With GGA-PBEsol, we obtain for the (10-10) surface of RhCo2 [P-3m1] (thickness t = 8.9 Å) a magnetic moment of 1.26 Bohr magnetons per atom.
Calculations on V_Au^0 in AuCuAl4 [Cccm] (36-atom supercell, referenced to the pure elements) with PET-MAD-S 1.6 (machine-learned potential) yield an E_form of 1.50 eV.